DFT results

DFT (r2SCAN) predicts that a neutral Cl vacancy defect (Vac_Cl) in Cl6 Ir1 K1 Ni1 (No. 149) (27-atom simulation cell) has a M_tot per cell of 4.999 μB and a largest single-site spin moment (m_max) of 1.567 μB. DFT (PBEsol) gives an Al1 Sb1 Ti4(110) slab (No. 12) (film thickness 6.8 Å) a surface energy of 2.06 J m⁻².